Simulation summary

Calculations on cubic CoV intermetallic (Pm-3m) with PBEsol+DMFT yield a maximum dynamically screened moment of a d shell in the paramagnetic state of 0.819 μ_B, a max. instantaneous d moment of 1.987 μ_B and a QP mass enhancement of 2.224.
Calculations on BaMoH6 (R-3m) with PBEsol+DMFT yield a maximum dynamically screened moment of a d shell in the paramagnetic state of 2.456 μ_B and a max. instantaneous d moment of 2.797 μ_B.
Calculations on triclinic CuAs2O6 (P-1) (uniaxial [010] strain of -2.4%, laterally clamped) with PBEsol+DMFT yield a maximum dynamically screened moment of a d shell in the paramagnetic state of 0.838 μ_B and a max. instantaneous d moment of 0.932 μ_B.
With PBEsol+DMFT, we obtain for TiMo3 (Immm) a maximum dynamically screened moment of a d shell in the paramagnetic state of 0.093 μ_B, a max. instantaneous d moment of 1.755 μ_B and a QP mass enhancement of 1.109.
Calculations on orthorhombic ZrNiRh2 intermetallic (Pmmm) with PBEsol+DMFT yield a maximum dynamically screened moment of a d shell in the paramagnetic state of 0.213 μ_B, a max. instantaneous d moment of 1.217 μ_B and a QP mass enhancement of 1.398.
With PBEsol+DMFT, we obtain for tetragonal MnNi5In4 intermetallic (P4/mmm) a maximum dynamically screened moment of a d shell in the paramagnetic state of 3.525 μ_B and a max. instantaneous d moment of 3.676 μ_B.
With PBEsol+DMFT, we obtain for tetragonal Ba2CaRuS6 (barium calcium ruthenium sulfide) (I4/m) a maximum dynamically screened moment of a d shell in the paramagnetic state of 0.070 μ_B and a max. instantaneous d moment of 1.223 μ_B.
With PBEsol+DMFT, we obtain for KNaMnH6 (F-43m) a maximum dynamically screened moment of a d shell in the paramagnetic state of 3.253 μ_B and a max. instantaneous d moment of 3.410 μ_B.
With PBEsol+DMFT, we obtain for orthorhombic Mn5Ga6 intermetallic (Immm) a maximum dynamically screened moment of a d shell in the paramagnetic state of 2.686 μ_B and a max. instantaneous d moment of 3.052 μ_B.
Calculations on monoclinic Cu2VTe3Se (Cm) with PBEsol+DMFT yield a maximum dynamically screened moment of a d shell in the paramagnetic state of 0.104 μ_B, a max. instantaneous d moment of 1.844 μ_B and a QP mass enhancement of 1.043.
Calculations on trigonal CaMn2P2 (calcium manganese phosphide) (P-3m1) with PBEsol+DMFT yield a maximum dynamically screened moment of a d shell in the paramagnetic state of 1.751 μ_B, a max. instantaneous d moment of 2.534 μ_B and a QP mass enhancement of 3.656.
With PBEsol+DMFT, we obtain for tetragonal FeSn2 intermetallic (I4/mcm) (-0.8% (001) biaxial strain) a maximum dynamically screened moment of a d shell in the paramagnetic state of 1.119 μ_B, a max. instantaneous d moment of 1.973 μ_B and a QP mass enhancement of 2.918.
Calculations on CaRu2S5O (Cm) (+1% uniaxial strain along [100]) with PBEsol+DMFT yield a maximum dynamically screened moment of a d shell in the paramagnetic state of 0.199 μ_B, a max. instantaneous d moment of 1.443 μ_B and a QP mass enhancement of 1.254.
Calculations on orthorhombic MnRhNi6 intermetallic (Fmmm) with PBEsol+DMFT yield a maximum dynamically screened moment of a d shell in the paramagnetic state of 3.471 μ_B and a max. instantaneous d moment of 3.651 μ_B.
Calculations on rhombohedral Cd2CrAl3O8 (cadmium chromium aluminum oxide) (R-3m) with PBEsol+DMFT yield a maximum dynamically screened moment of a d shell in the paramagnetic state of 2.972 μ_B and a max. instantaneous d moment of 3.102 μ_B.
Calculations on Co5Hg (Cmmm) with PBEsol+DMFT yield a maximum dynamically screened moment of a d shell in the paramagnetic state of 1.224 μ_B, a max. instantaneous d moment of 1.690 μ_B and a QP mass enhancement of 2.903.
Calculations on CoSbTe (Pmn21) (on the lattice of IrSbTe) with PBEsol+DMFT yield a maximum dynamically screened moment of a d shell in the paramagnetic state of 0.128 μ_B, a max. instantaneous d moment of 1.385 μ_B and a QP mass enhancement of 1.353.
With PBEsol+DMFT, we obtain for double perovskite Sr2TiMoO6 (Fm-3m) a maximum dynamically screened moment of a d shell in the paramagnetic state of 1.256 μ_B, a max. instantaneous d moment of 1.953 μ_B and a QP mass enhancement of 2.382.
With PBEsol+DMFT, we obtain for trigonal NbMo3Se7Te (P3m1) a maximum dynamically screened moment of a d shell in the paramagnetic state of 0.224 μ_B, a max. instantaneous d moment of 1.768 μ_B and a QP mass enhancement of 1.143.
With PBEsol+DMFT, we obtain for monoclinic VPd6Au2 intermetallic (C2/m) (applied [001]–[010] shear of +3%) a maximum dynamically screened moment of a d shell in the paramagnetic state of 1.642 μ_B, a max. instantaneous d moment of 2.394 μ_B and a QP mass enhancement of 1.974.
Calculations on cubic Co2FeSi (cobalt iron silicide) (Fm-3m) ([111] axis strained uniaxially by +1.5%) with PBEsol+DMFT yield a maximum dynamically screened moment of a d shell in the paramagnetic state of 2.490 μ_B and a max. instantaneous d moment of 2.702 μ_B.
Calculations on tetragonal KCo2Se2 (potassium cobalt selenide) (I4/mmm) with PBEsol+DMFT yield a maximum dynamically screened moment of a d shell in the paramagnetic state of 0.650 μ_B, a max. instantaneous d moment of 1.580 μ_B and a QP mass enhancement of 1.883.
Calculations on cubic Mn2CoIn intermetallic (F-43m) (+2.4% equibiaxial strain in (001), other strain components zero) with PBEsol+DMFT yield a maximum dynamically screened moment of a d shell in the paramagnetic state of 3.434 μ_B and a max. instantaneous d moment of 3.618 μ_B.
With PBEsol+DMFT, we obtain for trigonal Al3Co4Ag intermetallic (P3m1) a maximum dynamically screened moment of a d shell in the paramagnetic state of 1.106 μ_B, a max. instantaneous d moment of 1.733 μ_B and a QP mass enhancement of 2.126.
With PBEsol+DMFT, we obtain for NiAs-type NbS a maximum dynamically screened moment of a d shell in the paramagnetic state of 0.119 μ_B, a max. instantaneous d moment of 1.693 μ_B and a QP mass enhancement of 1.126.
Calculations on L21 TaCo2Al with PBEsol+DMFT yield a maximum dynamically screened moment of a d shell in the paramagnetic state of 0.474 μ_B, a max. instantaneous d moment of 1.448 μ_B and a QP mass enhancement of 1.845.
Calculations on monoclinic GeCu2O4 (C2/c) with PBEsol+DMFT yield a maximum dynamically screened moment of a d shell in the paramagnetic state of 0.858 μ_B and a max. instantaneous d moment of 0.940 μ_B.
With PBEsol+DMFT, we obtain for tetragonal Fe5CoPd2Ni2 intermetallic (P4/mmm) a maximum dynamically screened moment of a d shell in the paramagnetic state of 2.596 μ_B and a max. instantaneous d moment of 2.793 μ_B.
Calculations on TaMnCo6 (P4/mmm) (on the lattice of TaMnRh6) with PBEsol+DMFT yield a maximum dynamically screened moment of a d shell in the paramagnetic state of 3.826 μ_B and a max. instantaneous d moment of 3.936 μ_B.
With PBEsol+DMFT, we obtain for SrCuMnGe2 (I-4m2) (+3% uniaxial strain along [001]) a maximum dynamically screened moment of a d shell in the paramagnetic state of 3.128 μ_B and a max. instantaneous d moment of 3.365 μ_B.
With PBEsol+DMFT, we obtain for tetragonal TiNbCu4Al2 intermetallic (P4/mmm) a maximum dynamically screened moment of a d shell in the paramagnetic state of 0.459 μ_B, a max. instantaneous d moment of 1.764 μ_B and a QP mass enhancement of 1.288.
Calculations on rhombohedral CoRu intermetallic (R-3m) (under 9 GPa pressure) with PBEsol+DMFT yield a maximum dynamically screened moment of a d shell in the paramagnetic state of 0.413 μ_B, a max. instantaneous d moment of 1.559 μ_B and a QP mass enhancement of 1.537.